crystal	symmetry	case	theory	remark	result
CNbTa	P-1, triclinic	-	r²SCAN	-	DOS within ~0.4 eV of E_F 0.306 states/eV per atom
AlGe5Ni4Ru2	I4/mmm, tetragonal	-	SOGGA	-	DOS within ~0.4 eV of E_F 0.397 states/eV per atom
Co2FeGe4MnSc2	C222, orthorhombic	-	r²SCAN	not the ground state	DOS within ~0.4 eV of E_F 0.545 states/eV per atom; spin polarisation near the Fermi level -15.18 %; maximum phonon frequency at Γ (simulation cell) 318.0 cm⁻¹; maximum local spin moment 3.392 Bohr magnetons
Sn2SiC	P3m1	-	optPBE-vdW	-	DOS within ~0.4 eV of E_F 0.195 states/eV per atom
PdAg5	P2/m	-	MS2	-	DOS within ~0.4 eV of E_F 0.273 states/eV per atom
La2RhScZn2	I4/mmm, tetragonal	-	WC	-	DOS within ~0.4 eV of E_F 0.890 states/eV per atom
CoIn2Y	Cmcm, orthorhombic	-	HSE	-	DOS within ~0.4 eV of E_F 0.534 states/eV per atom
AgTi	P-6m2, hexagonal	3 + 3 superlattice	r²SCAN	-	DOS within ~0.4 eV of E_F 0.794 states/eV per atom; direction-averaged Drude plasma frequency 2.883 eV; bare in-plane plasma frequency ω_p,ab 3.275 eV; free-carrier plasma energy in the c direction 1.867 eV; (ρλ)_avg over directions 20.20 10⁻¹⁶ Ω m²; ρ_0λ within the basal plane 16.17 10⁻¹⁶ Ω m²
Pd3RhCo6	Amm2	-	BEEF-vdW	-	DOS within ~0.4 eV of E_F 1.145 states/eV per atom; spin polarisation near the Fermi level -57.19 %; maximum local spin moment 1.845 Bohr magnetons
Fe3NbRu3Ta2Ti3	Cmm2, orthorhombic	-	r²SCAN	-	DOS within ~0.4 eV of E_F 0.581 states/eV per atom; spin polarisation near the Fermi level 43.11 %; maximum local spin moment 1.728 Bohr magnetons
PtSSe	P3m1	at 2 GPa	r2SCAN+rVV10	-	DOS within ~0.4 eV of E_F 0.215 states/eV per atom
CaO2Ru2S4	C2, monoclinic	-	LDA	-	DOS within ~0.4 eV of E_F 0.643 states/eV per atom
Al2Co3RhNi2	Fmmm	-	GGA-PBEsol	-	DOS within ~0.4 eV of E_F 1.238 states/eV per atom; spin polarisation near the Fermi level -52.15 %; modulus of rigidity (Hill average) 71.94 GPa; polycrystalline Young's modulus (Hill) 192.5 GPa; maximum phonon frequency at Γ (simulation cell) 371.8 cm⁻¹; maximum local spin moment 1.422 Bohr magnetons
Al2SnGeSe3S	Cm	-	LDA	-	DOS within ~0.4 eV of E_F 0.263 states/eV per atom; maximum phonon frequency at Γ (simulation cell) 450.1 cm⁻¹
Au3CaGa2	Cmmm, orthorhombic	-	GGA-PBEsol	-	DOS within ~0.4 eV of E_F 0.350 states/eV per atom; maximum phonon frequency at Γ (simulation cell) 235.3 cm⁻¹
AlCuZr	Imma, orthorhombic	-	r²SCAN	doubtful	DOS within ~0.4 eV of E_F 0.553 states/eV per atom